Simulation summary

Q: What does r2SCAN meta-GGA give for Ag<sub>4</sub>Ca<sub>3</sub>Mg in #123?
A: The unscreened intraband plasma energy is 5.36 eV, the lowest plasmon energy ħω_pl is 7.90 eV, the localized surface plasmon resonance quality factor −ε<sub>1</sub>/ε<sub>2</sub> at 633 nm is 2.1, the α<sub>s</sub> (opaque sample) is 21 %, the visible light transmittance of a 10 nm film is 49 % and the width of the energy range where the principal components of Re ε differ in sign is 0.00 eV.